ωB97M-V/SMD//B3LYP-D4 with no outer waters run on dication [Sc(NO3)(H2O)5]²⁺ in water, pentagonal bipyramidal, singlet, ligand bound by 2 O; ligand, in any protonation state: nitrate finished: ligand O–Sc Wiberg bond order = 0.31, smallest WBI between Sc and a coordinated water molecule = 0.33, maximum Sc–OH₂ Wiberg bond index = 0.39